Calculated properties

Formula  Symmetry  Method  Calculated smallest direct gap [eV]
Ge3H12GaN  R3m, #160  vdW-DF2  4.080